Computed values

crystal; system; theory; remark; result
α-cristobalite SiO2(101) with 4.9 single silanols per nm²; "band of the Si-O stretch of O bonded to Hf and Si (mixed with the Hf-O stretch of O bonded to Hf and Si; one mode per cell) at the reacting site after the step O-HfBr3* + H2S → O-HfBr2(SH)* + HBr (earlier: HfBr4 binds at O-H and loses Br as HBr), 1.6 nm² cell"; r2SCAN+rVV10; the product may have lower forms; "mean length of the stretching bonds 1.618 Å; Cartesian force constant between the bond's two atoms (along the bond) 23.5 eV/Å²; share of the named motion in the band 52 %"
clean (0001) surface of ruthenium; "band of the C-C stretch of CH bonded to two C and Ru (mixed with the bend of CH bonded to two C and two Ru; the 2nd highest in wavenumber of 4 such; one mode per cell) at the reacting site after the step RuCp2 → C10H9Ru* + H* (RuCp2 dissociates at a C-H bond of a ring), 1.0 nm² surface cell"; DFT-PBEsol; the product may have lower forms; mean length of the stretching bonds 1.439 Å
clean (111) surface of iridium; band of the Ti-N stretch of N bonded to two C and Ti (one mode per cell) at the reacting site after the step Ti(NMe2)4 → Ti(NMe2)3* + NMe2*, 1.0 nm² surface cell; r2SCAN+rVV10; the product may have lower forms; "mean length of the stretching bonds 1.920 Å; Cartesian force constant between the bond's two atoms (along the bond) 15.4 eV/Å²; share of the named motion in the band 40 %"
hydroxylated (1̄11) face of monoclinic-phase HfO₂ with singly coordinated OH at 2.3 nm⁻² and bridging OH at 2.3 nm⁻²; band of the O-H stretch of hydrogen-bonded OH bonded to two Hf (one mode per cell) at the reacting site after the step OH* + MeSO3H → O3SMe* + H2O, 1.3 nm² surface cell; rev-vdW-DF2; the product may have lower forms; mean length of the stretching bonds 0.978 Å
Si0.5Ge0.5(100)-(2×1), with one H on each dimer atom; band of the symmetric C-H stretch of CH3 bonded to N (2 modes per cell) at the reacting site after the step Si-H* + Hf(NEtMe)4 → Si-Hf(NEtMe)3* + HNEtMe, 1.2 nm² cell; DFT-PBEsol; "one random arrangement of the alloy; the product may have lower forms"; mean length of the stretching bonds 1.114 Å
amorphous InGaZnO4 with 6.9 OH per nm²; band of the O-H stretch of hydrogen-bonded OH bonded to two Zn (one mode per cell) at the reacting site after the step O-H* + AlMe3 → O-AlMe2* + CH4, 1.2 nm² cell; rev-vdW-DF2; "one small patch, and a learned potential made the glass; the product may have lower forms"; mean length of the stretching bonds 0.990 Å
clean (110) surface of tungsten; band of the symmetric W-C stretch of C bonded to O and three W (one mode per cell) at the reacting site after the step Mo(CO)6 → Mo(CO)5* + CO*, 1.1 nm² surface cell; r2SCAN+rVV10; the product may have lower forms; "mean length of the stretching bonds 2.092 Å; Cartesian force constant between the bond's two atoms (along the bond) 12.0 eV/Å²; share of the named motion in the band 69 %"
zinc-blende ZnS(110), with one H2S for each top Zn, a third of them split into SH and H; "band of the S-H stretch of SH bonded to Zn (mixed with the free S-H stretch of hydrogen-bonded SH2 bonded to Zn; one mode per cell), 1.2 nm² cell"; r2SCAN+rVV10; -; "mean length of the stretching bonds 1.345 Å; Cartesian force constant between the bond's two atoms (along the bond) 24.9 eV/Å²; share of the named motion in the band 75 %"
clean (110) surface of molybdenum; band of the symmetric C-H stretch of CH2 bonded to C and three Mo (one mode per cell) at the reacting site before the step Et* → CH2=CH2* + H* (earlier: Et is adsorbed alone), 1.1 nm² surface cell; r2SCAN+rVV10; -; "mean length of the stretching bonds 1.126 Å; Cartesian force constant between the bond's two atoms (along the bond) 22.2 eV/Å²"
bare Pt(111); band of the Mo-O stretch of O bonded to Mo (one mode per cell) at the reacting site after the step MoO2Cl2 → MoO2Cl* + Cl*, 1.1 nm² cell; DFT-PBEsol; the product may have lower forms; mean length of the stretching bonds 1.683 Å
β-phase Si₃N₄ (0001) surface with areal densities of 6.0 NH₂/nm² and 6.0 NH/nm²; "band of the Si-N stretch of NH2 bonded to Si (mixed with the motion of the slab's own bonds; one mode per cell) at the reacting site after the step N-HfCl3* + N2H4 → N-HfCl2(NHNH2)* + HCl (earlier: HfCl4 binds at N-H and loses Cl as HCl), 1.5 nm² surface cell"; r2SCAN+rVV10; the product may have lower forms; "mean length of the stretching bonds 1.705 Å; Cartesian force constant between the bond's two atoms (along the bond) 22.9 eV/Å²; share of the named motion in the band 70 %"
adsorbate-free Ge(100) with tilted dimers in a p(2×2) arrangement; "band of the antisymmetric C-H stretch of CH2 bonded to C and N (the lower in wavenumber of 2 such; one mode per cell) at the reacting site after the step Hf(NEtMe)4 → Hf(NEtMe)3* + NEtMe*, 1.3 nm² surface cell"; r2SCAN+rVV10; the product may have lower forms; "mean length of the stretching bonds 1.102 Å; Cartesian force constant between the bond's two atoms (along the bond) 27.1 eV/Å²"
TiN(111) with 1 ML O in the next-layer N positions and H on one third of the O; "band of the symmetric Ti-O stretch of OH bonded to three Ti (mixed with the Ti-O stretch of O bonded to three Ti; the higher in wavenumber of 2 such; 3 modes per cell), 0.9 nm² surface cell"; r2SCAN+rVV10; an idealized termination; "mean length of the stretching bonds 2.130 Å; Cartesian force constant between the bond's two atoms (along the bond) 3.4 eV/Å²; share of the named motion in the band 77 %"
bare Ta(110); "band of the C-C stretch of CH bonded to two C and Ru (mixed with the bend of CH bonded to two C and Ru; the higher in wavenumber of 2 such; 2 modes per cell) at the reacting site after the step RuCp2 → Ru(C5H5)* + C5H5*, 1.2 nm² cell"; DFT-PBEsol; the product may have lower forms; mean length of the stretching bonds 1.427 Å
bare (1̄11) surface of monoclinic ZrO₂; band of the symmetric C-H stretch of CH3 bonded to Si (3 modes per cell) at the reacting site after the step SiMe3(NMe2) → SiMe3* + NMe2*, 1.3 nm² surface cell; rev-vdW-DF2; the product may have lower forms; mean length of the stretching bonds 1.104 Å
clean (111) surface of rhodium; "band of the symmetric C-H stretch of CH2 bonded to C and Zn (mixed with the antisymmetric C-H stretch of CH3 bonded to C; one mode per cell) at the reacting site after the step ZnEt2 → ZnEt* + Et*, 1.0 nm² surface cell"; DFT-PBEsol; the product may have lower forms; mean length of the stretching bonds 1.105 Å
hydroxylated wurtzite ZnO(0001) slab carrying 5.6 bridging OH groups per square nanometer; band of the Zn-O stretch of OH bonded to Mo and Zn (one mode per cell) at the reacting site after the step O-H* + MoO2Cl2 → O-MoO2Cl* + HCl, 1.1 nm² surface cell; DFT-PBEsol; "the slab has an unscreened polarization field; the product may have lower forms"; mean length of the stretching bonds 2.068 Å
H-covered Si(111) surface; band of the Ge-H stretch of GeH bonded to three Si (2 modes per cell) at the reacting site before the step H* + H* → H2(g) (at two neighbouring top atoms (Ge-H and Ge-H)), 1.2 nm² surface cell; rev-vdW-DF2; -; mean length of the stretching bonds 1.556 Å
clean (111) surface of copper; band of the symmetric N-C stretch of CH3 bonded to N (one mode per cell) at the reacting site after the step SiMe3(NMe2) → SiMe3* + NMe2*, 0.9 nm² surface cell; rev-vdW-DF2; the product may have lower forms; mean length of the stretching bonds 1.469 Å